harmonic transition-state theory on optB88-vdW//rev-vdW-DF2 predicts that CH3CH(CH3)OH* → CH3CH(CH2)OH* + H* on Mo(110) precovered with 1.7 C6H6/nm² (1.75 nm² cell) (remark: the same calculation in rev-vdW-DF2 missed its lab check on clean surfaces' barriers; any barrier to entering the layer is left out; may be too fast, as any rise to the separated fragments isn't counted) has a log10 of the reaction probability per collision from the gas (300 °C, if the layer doesn't block it) of -4.2.
harmonic transition-state theory on r²SCAN+rVV10//rev-vdW-DF2 predicts that the reaction CH3CH2I* → CH2CH2I* + H* on Ru(0001) precovered with 1.3 dmpd per nm² (1.59 nm² cell, dmpd: 2,4-dimethylpentadienyl) (remark: the same calculation in rev-vdW-DF2 missed its lab check on clean surfaces' barriers; any barrier to entering the layer is left out; the saddle is mainly another motion than the bond's breaking; may be too fast, as any rise to the separated fragments isn't counted; a reactant or product has no intact minimum; further bonds break past the saddle) has a log10 of the reaction probability per collision from the gas (300 °C, if the layer doesn't block it) of 0.0.